First-principles data

Calculations on Cl substituting on the Cu site at the (211) twin interface in the θ phase CuAl$_2$ (Cu-site substitution, d = 0.5 Å from the GB plane, GB area per solute 0.74 nm²) with r2SCAN meta-GGA (remark: not checked against measurements; the solute relaxes over 1 Å off that site) yield a segregation energy from a substitutional site in bulk CuAl2 (negative if bound) of -0.63 eV.